DFT results

* Si3Ge2Sn [Imm2], (100) face, H-passivated thin film, t = 8.1 Å: PBEsol electron affinity 3.66 eV
* thenardite (Na2SO4) [Fddd], (010) face, 7.3 Å thick: PBEsol electron affinity 2.03 eV
* Sb4Ga2Se6Te3 [Cm], freestanding sheet, 1 ML: PBE+D3 (remark: doubtful) electron affinity 4.07 eV
* LiSbTe2 [P-42_1m], (100) face, 11.0 Å thick: rev-vdW-DF2 (remark: doubtful: the cell's symmetry or starting geometry may have kept it from a lower structure) electron affinity 4.86 eV
* Zn3SeTe2 [Imm2], (100) surface, 4.2 Å film: PBEsol electron affinity 3.08 eV
* CdZnTe2 [P3m1], (11-20) face, 9.0 Å thick: PBE electron affinity 3.70 eV
* Sn4S5Se3 [P3m1], freestanding sheet, 2-layer: HSE06@PBE (remark: doubtful) electron affinity 4.93 eV
* Zn3SSe2 [Cmc2_1], (100) face, 11.7 Å thick: r²SCAN electron affinity 3.53 eV
* MgCdI4 [C2/m], freestanding sheet, 2-layer: LDA electron affinity 4.33 eV
* GaAlN2, (11-20)-oriented film, thickness ~8 Å, In replacing the outermost Ga atoms: PBEsol electron affinity 4.01 eV
* MgCdZnO3 [P3m1], (11-20) face, 10.1 Å thick: PBE electron affinity 4.40 eV
* MgPbSeTe [R3m], (11-20) face, 4.3 Å thick: LDA electron affinity 3.58 eV
* ZnGa2S4 [I-42m], (101) face, 14.0 Å thick: r²SCAN electron affinity 4.16 eV
* YCuTe2 [P3m1], (11-20) surface, 8.6 Å film: LDA electron affinity 3.63 eV
* Sc2InAl2N5 [C2/m], (100) face, 8.8 Å thick: LDA electron affinity 4.05 eV
* WMoSe4 [C2/m], freestanding sheet, 1 ML: r2SCAN+D3(BJ) electron affinity 3.83 eV
* InAl2P3 [Imm2], (010) surface, 12.0 Å film: HSE06@PBE electron affinity 4.18 eV
* Al4PAs2Sb [P3m1], (11-20) face, 4.1 Å thick: vdW-DF-cx electron affinity 3.55 eV
* GaAlPAs [P3m1], (11-20) face, 3.9 Å thick: LDA electron affinity 3.89 eV
* MgZn3O4 [P3m1], (11-20) face, 8.1 Å thick: PBEsol electron affinity 4.22 eV
* SnSb2Te4 [R-3m], sheet, 2 layers: LDA electron affinity 4.52 eV
* Ga2SeS [P3m1], sheet, 2 layers: PBE+D3 (remark: doubtful) electron affinity 3.85 eV
* CdZnSSe [R3m], (11-20) face, 6.1 Å thick: PBEsol electron affinity 3.96 eV
* stishovite (SiO2) [P42/mnm], (001) surface, 8.0 Å film: HSE06@PBE electron affinity 3.64 eV [measured: SiO2 (phase not stated): electron affinity 0.9 eV]